Computed values

Crystal, Symmetry, Functional, Theoretical least direct gap [eV], Theoretical band gap with spin-orbit coupling [eV], Theoretical least direct gap with spin-orbit coupling [eV]
monoclinic TlUO8HSe2, "P21/c, no. 14", HSE06, 3.86, 3.63, 3.64